First-principles data

r2SCAN+rVV10 gives a surface Ir atom (bonded to 9 Ir, and to Cl of the adsorbate; level with the adsorbate-free surface's top heavy atom; one of 5 alike) beside reacted GeCl4 (split into Cl3Ge (on Ir) and Cl (on Ir)) on clean Ir(111) surface (coverage 0.98 per nm²) (remark: other products may be lower) a min. Ir-Ir bond distance of 2.64 Å, a longest Ir-Ir bond distance of 2.80 Å and a bond length between surface Ir and adsorbate Cl of 2.49 Å.